Simulation summary

DFT (r2SCAN) predicts that Ti$_2$C [Pnma] has an average volume per atom of 13.2 A^3/atom.